Calculated properties

Formula  Symmetry  System  Method  Result
P3BrCl14  I4/m  -  r2SCAN+D4  ΔH_f -0.8 eV per atom
Ti8Co16Ga3Ge4C2  R-3m  -  r2SCAN meta-GGA  density ρ 7.85 g/cm³; energy relative to competing phases 123 meV atom⁻¹; cohesive energy per atom 4.99 eV per atom; DOS(E_F) 0.26 per eV per atom
VB3O6  C2/c  -  r2SCAN+U  ΔH_f -2.6 eV per atom
Ti2OS  P63/mmc  -  DFT (PBE)  density ρ 4.80 g/cm³; energy relative to competing phases 224 meV atom⁻¹; cohesive energy per atom 5.97 eV per atom; DOS(E_F) 0.74 per eV per atom
zinc molybdenum sulfide ZnMo6S8  P1  -  r2SCAN meta-GGA  atomic volume 18 Å³/atom
TlBa2O3Br  P63/mmc  -  r2SCAN meta-GGA  net spin moment 0.0 Bohr magnetons per atom
bismuth iridium selenide BiIrSe  P21/c  -  r2SCAN meta-GGA  atomic volume 22 Å³/atom
Zr2IBrCl2  Pm  -  HSE06 hybrid DFT  computed band gap 1.2 eV
Ta3VC4  Pm-3m  -  r2SCAN meta-GGA  net spin moment 0.0 Bohr magnetons per atom
titanium manganese nickel silicide Ti4Mn6NiSi  P-3m1  double counting: fixed, kelvin: 600  PBEsol+DMFT at 600 K with a fixed double counting, paramagnetic  DMFT spectral gap in the paramagnetic state 0.0 eV; m*/m_DFT from DMFT 2.2; linear specific-heat coefficient γ (DMFT, per f.u.) 57.3 mJ/(mol K²); largest long-time local moment (z component, paramagnetic DMFT) 1.4 μB; largest instantaneous local magnetic moment along one axis from DMFT 2.47 μB
Cd2TeSe  R3m  -  rev-vdW-DF2  density ρ 5.59 g/cm³; energy relative to competing phases 16 meV atom⁻¹
lanthanum magnesium antimonide LaMgSb  I4/mmm  -  r2SCAN meta-GGA  density ρ 5.59 g/cm³; energy relative to competing phases 69 meV atom⁻¹; DOS(E_F) 0.38 per eV per atom